1. reconstructed fluorinated monoclinic HfO2(-111) surface bearing F, after adsorption of 6.1 HF/nm², lateral cell area of 1.31 nm²: r²SCAN+rVV10 (remark: a rebuilt layer, which a real surface needn't reach) mean net atomic charge (Bader) of added F with 1 Hf neighbors -0.72 e, mean F-Hf bond length for added F bonded to 1 Hf 1.934 angstrom
2. a rearranged form of α-cristobalite SiO2(101) with NH2, after adsorbing 4.9 HCl per nm², 1.63 nm² cell: r²SCAN+rVV10 (remark: the surface is metastable, as it has a lower form) mean net atomic charge (Bader) of added Cl with 1 Si neighbors -0.78 e, mean Cl-Si bond length for added Cl bonded to 1 Si 2.035 angstrom